{"formula": "B1 H2 N1", "sg": "P4_32_12", "case": "pressure: 2 GPa", "xc": "r2SCAN+D4", "electron band mass [m₀]": 1.35}
{"formula": "C4 Mo1 Ta3", "sg": "I4/mmm", "xc": "GGA-PBEsol", "remark": "without LO-TO splitting", "highest phonon wavenumber at q = 0 (without LO–TO splitting) [cm-1]": 644}
{"formula": "C2 Pb1 Si1 Ti4", "sg": "P-6m2", "xc": "HSE12s", "lowest ω_opt(Γ) (< 0 if imaginary) [cm-1]": 63.26}
{"formula": "Mo1 N4 Ru2 V1", "sg": "P3m1", "xc": "BLYP", "DOS within ~0.2 eV of EF [states/eV per atom]": 0.688}
{"formula": "alpha-CF4", "case": "pressure: 0.5 GPa", "xc": "HSE06+D3", "longest F–X distance (X = first-shell neighbor) [Å]": 1.325, "relative volume change [%]": -6.123}
{"formula": "Au2 Mo1", "sg": "Cmcm", "case": "lattice parameters set to MoPd2 values", "xc": "r²SCAN", "calculated band-gap energy [eV]": 0.0}
{"formula": "Cd1 Hf2 Mo1", "sg": "P4/mmm", "xc": "r²SCAN", "volume [Å3/atom]": 20}
{"formula": "O8 V2 W1", "sg": "P1", "case": "30% unlike-species pairs, P1 ordering", "xc": "PET-OMat-S (machine-learned potential)", "volume [Å3/atom]": 13}
{"formula": "Cl3 Np1", "sg": "P6_3/m", "case": "+1.5% strain along [0001], no Poisson relaxation", "xc": "AM05+U", "maximum site-projected spin moment [μB]": 4.043, "energy difference ΔE with respect to the unstrained lattice [meV/atom]": 0.972, "longitudinal stress in uniaxial tension (+) or compression (−) [GPa]": 1.005}
{"formula": "MoSi2-type Ti2Pd", "sg": "I4/mmm", "xc": "GGA-PBEsol", "calculated band-gap energy [eV]": 0.0}
{"formula": "Au4 La3 Pb4 Y1", "sg": "C2/m", "xc": "r²SCAN", "DOS within ~0.4 eV of EF [states/eV per atom]": 0.371}
{"formula": "Co8 Ru1", "sg": "I4/mmm", "xc": "MACE-MPA-0 (machine-learned potential)", "E_f [eV per atom]": 0.1}
{"formula": "Mn3Pt5", "sg": "P4/mmm", "xc": "LDA", "remark": "not the ground state", "DOS within ~0.2 eV of EF [states/eV per atom]": 1.067, "spin polarisation of the electronic states near the Fermi level [%]": 25.27, "maximum site-projected spin moment [μB]": 3.518}
{"formula": "Hf2 Se3 Te3 Zr1", "sg": "P3m1", "xc": "r2SCAN+D3(BJ)", "E_f [eV per atom]": -1.3}
{"formula": "Cu2SnSiH12", "sg": "P-1", "xc": "r²SCAN", "DOS within ~0.4 eV of EF [states/eV per atom]": 0.122}
{"formula": "Co4 Ni3 Pd3", "sg": "P3m1", "case": "+2% [11-20] uniaxial strain", "xc": "HISS", "calculated band-gap energy [eV]": 0.0}